Task: estimate the r²SCAN result for gallium oxide (Ga2O3) in No. 12 (β-Ga2O3 type, a > c > b, monoclinic angle 104°, [010] tension, other stress components relaxed).
Answer: volume change (at 1% tensile strain) 0.5 %, volume change (at 2.5% tensile strain) 1.1 %, volume change (at 5% tensile strain) 2.2 % and volume change (at 7.5% tensile strain) 3.2 %

Task: estimate the r²SCAN result for AlAs in F-43m (in shear on (111) along [1-10], other stresses relaxed).
Answer: volume change (at 21% shear strain) -1.5 %, volume change (at 24.5% shear strain) -2.1 %, volume change (at 28% shear strain) -2.9 %, volume change (at 31.5% shear strain) -3.9 %, volume change (at 35% shear strain) -5.0 % and volume change (at 38.5% shear strain) -6.2 %

Task: estimate the r²SCAN result for tantalum nitride (TaN) in No. 187 (WC prototype, fully relaxed shear in the (10-10)[0001] slip system).
Answer: volume change (at 15.4% shear strain) 2.2 %, volume change (at 17.5% shear strain) 2.8 % and volume change (at 21% shear strain) 3.8 %

Task: estimate the r²SCAN result for tungsten disilicide (WSi2) in No. 139 (C11b structure, uniaxial compression along [001], all other stress components relaxed).
Answer: volume change (at 0.8% compressive strain) -0.5 %, volume change (at 2% compressive strain) -1.3 %, volume change (at 4% compressive strain) -2.6 %, volume change (at 6% compressive strain) -3.9 %, volume change (at 8% compressive strain) -5.2 % and volume change (at 10% compressive strain) -6.4 %

Task: estimate the r²SCAN result for an ordered alloy with aluminum at a site fraction x = 1/16 on the silicon sublattice of silicon (Si) in No. 227 (charge-neutral Si15Al cell with F-43m symmetry, under [111] uniaxial tensile stress, remaining stresses zero).
Answer: volume change (at 15% tensile strain) 10.0 %, volume change (at 17.5% tensile strain) 12.2 %, volume change (at 18.8% tensile strain) 13.1 %, volume change (at 20% tensile strain) 14.1 %, volume change (at 21.2% tensile strain) 15.1 % and volume change (at 22.5% tensile strain) 16.3 %

Q: What does r²SCAN give for an ordered alloy with sulfur at a site fraction x = 1/8 on the nitrogen sublattice of aluminum nitride (AlN) in No. 186 (wurtzite-type, uncharged Al8N7S cell in space group P3m1, [0001] tensile loading with all other stresses relaxed to zero) (remark: run without spin, though a magnetic state lies lower at the highest stress)?
A: The volume change (at 1% tensile strain) is 0.6 %, the volume change (at 2.5% tensile strain) is 1.6 %, the volume change (at 5% tensile strain) is 3.3 %, the volume change (at 7.5% tensile strain) is 5.1 %, the volume change (at 10% tensile strain) is 7.2 % and the volume change (at 11.8% tensile strain) is 8.7 %.

Q: What does r²SCAN give for titanium nitride (TiN) in No. 225 (constant hydrostatic P = 8 GPa, tension ∥ [111], other σ_ij relaxed, σ and ε referenced to the state under P alone) (remark: past the first instability in r2SCAN)?
A: The volume change (at 20% tensile strain) is 11.6 %, the volume change (at 22.5% tensile strain) is 13.4 %, the volume change (at 25% tensile strain) is 15.2 %, the volume change (at 27.5% tensile strain) is 17.0 %, the volume change (at 30% tensile strain) is 19.0 % and the volume change (at 32.5% tensile strain) is 21.0 %.

Task: estimate the r²SCAN result for silicon carbide (SiC) in No. 186 (4H, strained along the (0001) normal, no Poisson relaxation).
Answer: volume change (at 1.2% tensile strain) 1.2 %, volume change (at 3% tensile strain) 3.0 %, volume change (at 6% tensile strain) 6.0 %, volume change (at 9% tensile strain) 9.0 %, volume change (at 12% tensile strain) 12.0 % and volume change (at 15% tensile strain) 15.0 %